First-principles data

r2SCAN+rVV10 predicts that a Re substitutional on Ti in LN-type zinc metatitanate (site fraction 1/8) (remark: doubtful: differences from other cells or methods may come from unequal k-meshes, smearings or other settings) has a maximum site-projected spin moment of 1.614 Bohr magnetons. r2SCAN+rVV10 predicts that the (100) facet of melilite-type Ba₂CuGe₂O₇ (8.5 Å thick layer) has a magnetic moment of 0.1 Bohr magnetons per atom. DD-PBE0 predicts that Cs₂Tl₃Br₅ (C2/m, #12) has a calculated maximum gap around the Fermi energy of 4.729 eV and a calculated occupied-unoccupied gap of 4.729 eV. r2SCAN predicts that LaY₅Sb₄As₂ (P1, #1) has an average volume per atom of 29 Å^3/atom. r2SCAN predicts that a neutral native Bi interstitial in Mg₂BiN (R3̄m, #166) (supercell size: 28 atoms, reference: pure elements) has a formation energy of 5.7 eV. vdW-DF-cx gives a Ga substitutional on Ni in Mg₄NiO₅ (C2/m, #12) (site fraction 1/5) a net μ_spin per cell of 7 Bohr magnetons and a maximum site-projected spin moment of 1.425 Bohr magnetons. MACE-MPA-0 (machine-learned potential) predicts that S substituting for P (site 1 of 2) in Y5HfP6 (C2/m) (1 in 18) has a ΔE_sub of -1.0 eV. HISS predicts that a Be substitutional on Mn in manganese aluminum (Pm3̄m, #221) (doped with 25% beryllium) has a DOS within ~0.4 eV of E_F of 0.232 states/eV per atom, a spin polarization near E_F of -27.49 %, a net μ_spin per cell of 10.36 Bohr magnetons and a maximum site-projected spin moment of 3.855 Bohr magnetons. HSEsol predicts that SrZn2Sn2 (P21/m) has a calculated energy gap of 0.0 eV. Hartree-Fock gives In substituting for Pb in SrPbHf2O6 (Amm2) (1 in 4) a net μ_spin per cell of 1 Bohr magnetons and a maximum site-projected spin moment of 0.241 Bohr magnetons. r2SCAN gives the (101̄1) facet of geikielite (magnesium metatitanate) (12.5 Å thick layer) a surface energy γ of 1.5 J m⁻². HSE06 predicts that K2YSbSe4 (P2/m) (remark: doubtful: the cell's symmetry or starting geometry may have kept it from a lower structure) has a calculated maximum gap around the Fermi energy of 1.991 eV and a calculated occupied-unoccupied gap of 1.991 eV. LDA predicts that Cr7Ge (Im-3m) (far pair) (remark: doubtful: it includes the strain energy of another functional's geometry) has a pairwise interaction energy ΔE_int (positive = repulsive) of 1.111 eV. r2SCAN+D3(BJ) gives NbSn₂S₆ (C2/m, #12) a DOS within ~0.4 eV of E_F of 0.264 states/eV per atom. MS2 gives AgInSeSO₈ (Cm, #8) (remark: doubtful: it includes the strain energy of another functional's geometry) a heat of formation of -1.0 eV atom⁻¹. MS1 predicts that a neutral Fr interstitial in FrHO (Cmc21) (36-atom cell, from the pure elements) (remark: doubtful: it includes the strain energy of another functional's geometry) has a formation energy of 6.0 eV. r2SCAN gives the (001) facet of Pb₈Te (I4/mmm, #139) (5.0 Å thick layer) (remark: doubtful) a DOS within ~0.2 eV of E_F of 0.189 states/eV per atom. PBEsol gives a neutral missing Si atom (site 3 of 6) in Si₈C₇Ge (Pmm2, #25) (supercell size: 64 atoms, reference: pure elements) a formation energy of 5.7 eV. PBEsol predicts that a Ti substitutional on Mn (next to 8 Al and 4 Mn) in Mn₅Al₈ (R3m, #160) (site fraction 1/10) has an a of 12.59 Å, a c lattice constant of 7.699 Å, an average distance from the dopant site to its 12 nearest neighbors of 2.707 Å and a ΔV/V (per-atom volumes) of 2.618 %. HSE06 predicts that the (100) surface of LaVNiP2 (I-4m2) (5.7 Å film) has a DOS within ~0.2 eV of E_F of 0.227 states/eV per atom, a spin polarization near E_F of 35.16 % and a maximum site-projected spin moment of 2.140 Bohr magnetons. MACE-MPA-0 (machine-learned potential) gives Co₈Sn (I4/mmm, #139) (remark: without LO-TO splitting) a top zone-centre optical mode of 233 cm⁻¹. LDA gives the (001) facet of Mn₂Pt₆Ni (Fmmm, #69) (17.4 Å thick layer) (remark: not the ground state) a magnetic moment of 0.9 Bohr magnetons per atom. r2SCAN gives S substituting for Te in CuSbTe (P213) (1 in 8) a DOS within ~0.4 eV of E_F of 0.490 states/eV per atom. vdW-DF-cx gives a 2D sheet of InGa₂Te₃ (C2/m, #12) (2 ML) an E_vac − E_CBM of 3.6 eV. r2SCAN predicts that Mn substituting for Mg (site 1 of 2) in Mg2SiO4 (P-3m1) (1 in 12) has a net μ_spin per cell of 5 Bohr magnetons and a maximum site-projected spin moment of 4.521 Bohr magnetons. PET-OMat-S (machine-learned potential) gives PtCoGa (P1̄, #2) an average volume per atom of 14 Å^3/atom. AM05 gives the (100) facet of ScRhCuSi₂ (I4̄m2, #119) (5.7 Å thick layer) a vacuum work function of 4.1 eV. HSE06 gives CrGeO4 (I41md) a heat of formation of -1.8 eV atom⁻¹. rev-vdW-DF2 gives a neutral Au antisite on the Y site in Mg₃Y₃Au₂Ga (P6̄2m, #189) (supercell size: 27 atoms, reference: pure elements) (remark: doubtful: it includes the strain energy of another functional's geometry) a formation energy of 1.3 eV. PET-OMAD-S (machine-learned potential) gives a neutral missing Cl atom (3-fold site) in K₄W₂OCl₁₀ (I4/mmm, #139) (supercell size: 34 atoms, reference: pure elements) a formation energy of 2.8 eV. LDA gives In₂Ga₂S₃Se (Cm, #8) a calculated lowest direct bandgap of 0.841 eV. HSE06 predicts that a neutral In antisite on the Se site in In₃SbSe₂ (I4/mmm, #139) (supercell size: 30 atoms, reference: pure elements) (remark: doubtful: it includes the strain energy of another functional's geometry) has a formation energy of 1.3 eV.